Calculated properties

compound; space group; case; functional; remark; result
discandium carbide; No. 164; point defect Ta_{Sc}, on 1 of 18 sublattice sites; r2SCAN; -; "a-axis lattice constant 3.309 Å; c-axis lattice parameter 5.595 Å; ⟨d⟩ from the doped site to its 3 NNs 2.097 Å; volume change per atom -1.966 %"
BaHfO6Ti2; No. 31; point defect Rb_{Ba}, on 1 of 4 sublattice sites; r2SCAN; -; "total magnetization of the cell 7 μ_B; largest single-site spin moment (m_max) 0.697 μ_B"
AlGePt4Sc2; No. 38; -; vdW-DF-C09; -; average DOS within approximately ±0.4 eV of the Fermi level 0.320 states/eV per atom
Pt2S3Se3Ta; No. 156; -; LDA; -; average DOS within approximately ±0.4 eV of the Fermi level 0.263 states/eV per atom
NiAg2Zn5; I4/mmm; -; r²SCAN+rVV10; -; average DOS within approximately ±0.4 eV of the Fermi level 0.259 states/eV per atom
Mn6Co5Pt; Immm; neutral Co vacancy (site 1 of 3), 24-atom cell, from the pure elements; HSE06; doubtful: it includes the strain energy of another functional's geometry; defect formation enthalpy ΔH_f 0.74 eV
CN5V2W4; No. 156; point defect S_{N} (site 5 of 5), 20% S doping; PBEsol+DMFT; -; "largest screened d-shell local moment in the paramagnetic phase 0.114 μ_B; largest instantaneous d-electron local moment 1.721 μ_B"
BHf3Se3(010) slab; No. 11; 8.9 Å thick; r2SCAN; -; "average nearest-neighbor distance 2.416 Å; film thickness t from the outermost nuclear positions 10.87 Å; shortest interatomic distance d_min 2.256 Å"